{"formula": "MnRuAs6", "sg": "C2/m, no. 12", "xc": "r2SCAN", "zz component of the Mn electric-field-gradient tensor in its principal axis system [×10²¹ V/m²]": 1.30, "manganese electric field gradient (EFG) asymmetry parameter": 0.29, "Mn NQCC (absolute value) [MHz]": 10.4, "highest-frequency Mn NQR line [MHz]": 3.06, "zz component of the Ru electric-field-gradient tensor in its principal axis system [×10²¹ V/m²]": 1.16, "ruthenium electric field gradient (EFG) asymmetry parameter": 0.41}